Calculated properties

Within binary-encounter-Bethe (BEB) theory on G0W0 levels//ωB97X-D3(BJ), gaseous CrS3 (name: chromium trisulfide) (remark: not checked against measurements; spin-contaminated) is found to have a total electron-impact ionization cross section at 70 eV of 14.8 Å², a total electron-impact ionization cross section at 100 eV of 14.2 Å², a total electron-impact ionization cross section at 200 eV of 11.0 Å², a total electron-impact ionization cross section at 500 eV of 6.41 Å² and a total electron-impact ionization cross section at 1000 eV of 3.87 Å².
Within DFT (r2SCAN), a vacancy on the Al sublattice in theta-Al2O3 (4-coordinate Al site, mean Al–O bond length 1.77 Å, spin-only moments 2 μB (charge -1) and 1 μB (charge -2), charge -1 in a higher-lying local minimum) (remark: such energies were too low in their lab check) is found to have a vertical emission energy if radiative (electron capture at charge -1) of 3.81 eV and a vertical photoionization energy (hole release from charge -1) of 1.76 eV.
Within hybrid DFT (HSE06), a complex of N on a lattice site and Se on a lattice site in Si (lowest-energy structure taken separately for each charge) is found to have a transition level above valence band (+1/0) of 1.06 eV, a pressure coefficient of the transition level's height above the valence band (+1/0) of -10 meV/GPa and a pressure coefficient of the transition level's depth below the conduction band (+1/0) of -8 meV/GPa.
Within r2SCAN+rVV10, S-covered Al(100) at a coverage of 18.9 S atoms/nm², starting from the clean surface (1.27 nm² surface cell) (remark: a rebuilt layer, which a real surface needn't reach; from a provisional projection) is found to have a mean ICOHP of the intact back bonds to Al before the modification (surface Al bonded to 3 S of the added atoms) of -1.55 eV and a mean ICOHP of the intact back bonds to Al after the modification (surface Al bonded to 3 S of the added atoms) of -1.83 eV.